Simulation summary

With r²SCAN, we obtain for SnPbS2 in #47 a computed gap between the highest occupied and lowest unoccupied levels of 0.000 eV. With r²SCAN, we obtain for Nb_Mo in TiMoC2 in #166 (1-in-7 replacement) a substitutional energy of -1.29 eV.